Simulation summary

We ran HSE06 (partly with r2SCAN force constants) + T-matrix and Boltzmann transport on the P<sub>O</sub> defect in baddeleyite-type hafnia (3-fold O site, q = -1, relaxed with P off-center, no phonon–carrier scattering, defect density 1e20 cm⁻³) (remark: the same calculation in r2SCAN missed its lab check on dopants that give free carriers; the defect's scattering is probably a little low; the host's anharmonic force constants fit less well than usual) and found that its mode-averaged phonon-defect scattering rate at 1.5 THz with only the interatomic force constants (IFCs) perturbed is 5.8 ns⁻¹, its mode-averaged phonon-defect scattering rate at 2 THz with only the interatomic force constants (IFCs) perturbed is 36 ns⁻¹, its mode-averaged phonon-defect scattering rate at 3 THz with only the interatomic force constants (IFCs) perturbed is 83 ns⁻¹, its mode-averaged phonon-defect scattering rate at 4 THz with only the interatomic force constants (IFCs) perturbed is 81 ns⁻¹, its mode-averaged phonon-defect scattering rate at 6 THz with only the interatomic force constants (IFCs) perturbed is 130 ns⁻¹ and its mode-averaged phonon-defect scattering rate at 8 THz with only the interatomic force constants (IFCs) perturbed is 130 ns⁻¹.

When the Ni<sub>i</sub> defect in zincite (zinc oxide) (charge state +2, 2 unpaired electrons, free-carrier scattering neglected, defect concentration 1 × 10²⁰ cm⁻³) is calculated with PBEsol (partly with r2SCAN force constants) + T-matrix and Boltzmann transport (remark: the same calculation in r2SCAN missed its lab check on dopants that give free carriers; the defect's scattering is probably a little low; leaves out scattering by the defect's spin or reorientation; the longest shear waves are probably too slow), the mode-averaged phonon-defect scattering rate at 0.5 THz with only the interatomic force constants (IFCs) perturbed is 0.027 ns⁻¹ and the mode-averaged phonon-defect scattering rate at 1 THz with only the interatomic force constants (IFCs) perturbed is 0.47 ns⁻¹.

We ran PBEsol (partly with r2SCAN force constants) + T-matrix and Boltzmann transport on Cr on B's site in zinc-blende BP (F-43m) (charge -1, no free-carrier scattering, 1e20 defects/cm³) (remark: the same calculation in r2SCAN missed its lab check on dopants that give free carriers; from a small supercell, whose images affect the defect strongly) and found that its mode-averaged phonon-defect scattering rate at 1.5 THz with only the interatomic force constants (IFCs) perturbed is 0.092 ns⁻¹, its mode-averaged phonon-defect scattering rate at 2 THz with only the interatomic force constants (IFCs) perturbed is 0.30 ns⁻¹, its mode-averaged phonon-defect scattering rate at 3 THz with only the interatomic force constants (IFCs) perturbed is 1.6 ns⁻¹, its mode-averaged phonon-defect scattering rate at 4 THz with only the interatomic force constants (IFCs) perturbed is 5.9 ns⁻¹, its mode-averaged phonon-defect scattering rate at 6 THz with only the interatomic force constants (IFCs) perturbed is 130 ns⁻¹ and its mode-averaged phonon-defect scattering rate at 8 THz with only the interatomic force constants (IFCs) perturbed is 160 ns⁻¹.

When the Mn<sub>Ga</sub> defect in β-gallium(III) oxide (octahedrally coordinated Ga site, +1 charge state, spin with 3 unpaired electrons, without carrier scattering, 1e20 cm⁻³ defects) is calculated with r2SCAN + T-matrix and Boltzmann transport (remark: this method missed its lab check on dopants that give free carriers; the defect's scattering is probably a little low; leaves out scattering by the defect's spin or reorientation), the mode-averaged phonon-defect scattering rate at 1.5 THz with only the interatomic force constants (IFCs) perturbed is 0.34 ns⁻¹, the mode-averaged phonon-defect scattering rate at 2 THz with only the interatomic force constants (IFCs) perturbed is 1.5 ns⁻¹, the mode-averaged phonon-defect scattering rate at 3 THz with only the interatomic force constants (IFCs) perturbed is 6.7 ns⁻¹, the mode-averaged phonon-defect scattering rate at 4 THz with only the interatomic force constants (IFCs) perturbed is 26 ns⁻¹ and the mode-averaged phonon-defect scattering rate at 6 THz with only the interatomic force constants (IFCs) perturbed is 30 ns⁻¹.

We ran HSE06 (partly with r2SCAN force constants) + T-matrix and Boltzmann transport on the Mg<sub>Ga</sub> defect in indium gallium zinc oxide (R3m) (ordered host, 1×10²⁰ defects per cm³ in charge state -1, excluding free-carrier scattering) (remark: the same calculation in r2SCAN missed its lab check on dopants that give free carriers; the defect's scattering is probably a little low; the real, disordered material conducts heat much less well) and found that its mode-averaged phonon-defect scattering rate at 1.5 THz with only the interatomic force constants (IFCs) perturbed is 0.23 ns⁻¹ and its mode-averaged phonon-defect scattering rate at 2 THz with only the interatomic force constants (IFCs) perturbed is 0.80 ns⁻¹.